SiH3CH3(ads) → CH3(ads) + SiH3(ads) on Cu(111) by harmonic transition-state theory on optB88-vdW//rev-vdW-DF2 (remark: the same calculation in rev-vdW-DF2 missed its lab check on barriers; a lower path, on which other bonds change too, may exist) => log10(k_f/s⁻¹) at 200 °C -4.7, log10(k_f/s⁻¹) at 300 °C -1.7, log10(k_f/s⁻¹) at 400 °C 0.5, log10 of the reverse reaction rate per site in s⁻¹ at unit coverages and 300 °C 2.0, log10 of the fraction of gas-phase collisions with the surface that lead to reaction at 300 °C -14.9
the reaction SiH4* → SiH3* + H* on Rh(111) precovered with 1.9 acac per nm², 1.57 nm² cell, acac: acetylacetonate by RPBE//rev-vdW-DF2 (remark: any barrier to entering the layer is left out; the saddle is mainly another motion than the bond's breaking) => apparent activation barrier, referenced to the gas-phase reactant 0.47 eV
+2 charge state of the peroxide created when holes self-trap in amorphous 3:1:1 In-Ga-Zn oxide, on atoms at most a few Å from an O site at the VB maximum, starting bond distances to Zn/Ga/In = 1.87/1.92/2.03 Å by HSE06 (relaxed in HSE06) (remark: a learned potential made the glass; not checked against measurements, and a related check on crystals missed; one site in one model) => effective two-electron correlation energy (U_eff) -0.23 eV
amorphous phase of In-Ga-Zn-O with 10:1:1 cation stoichiometry, In atom (with a share of the trapped electrons; neighbours O at 2.07, 2.11 and 2.13 Å; nearest metal In at 3.17 Å; 3.86 Å from the defect) at an O vacancy holding one H (charge -1; as H on metal; the missing O was bonded to 3 In; nearest metals In at 2.1 Å, In at 2.1 Å, In at 3.1 Å, In at 3.6 Å and Ga at 3.7 Å) by r2SCAN ΔSCF (remark: not checked against measurements; a learned potential made the glass; it may ionize in a larger cell; metals trap two of the electrons, and in HSE06 such forms are almost never as stable as charge +1; includes a lasting rearrangement of the glass; without the cell's charged background, about 0.2 eV higher per unit of positive charge) => E_B(In 3d) − ⟨E_B(In 3d, defect-free film)⟩ -1.03 eV